Computed values

Formula	Space group	Method	Result
Al4Se3S	P3m1	r²SCAN+rVV10	polycrystalline shear modulus in the Voigt-Reuss-Hill approximation 19.30 GPa; E_VRH 47.41 GPa; single-crystal elastic constant C11 104.1 GPa; single-crystal elastic constant C12 27.72 GPa; single-crystal elastic constant C13 6.78 GPa
Sr2YInSe5	Cmc21	MACE-MPA-0 (machine-learned potential)	polycrystalline shear modulus in the Voigt-Reuss-Hill approximation 20.11 GPa; E_VRH 50.67 GPa; Poisson's ratio (Voigt–Reuss–Hill average) 0.260; longitudinal sound speed in the polycrystalline material 3.514 km/s; speed of sound (shear waves, polycrystal) 2.002 km/s; Debye temperature ΘD from the average sound velocity 217.0 K
HfGe2SiO8	P2/m	SevenNet-l3i5 (machine-learned potential)	polycrystalline shear modulus in the Voigt-Reuss-Hill approximation 127.7 GPa; E_VRH 322.4 GPa
Zr3Sr2BaO9	P-3m1	rigid-ion Morse (force field)	polycrystalline shear modulus in the Voigt-Reuss-Hill approximation 101.4 GPa; E_VRH 256.4 GPa; single-crystal elastic constant C11 309.4 GPa; single-crystal elastic constant C12 103.7 GPa; single-crystal elastic constant C13 130.5 GPa; single-crystal elastic constant C33 280.8 GPa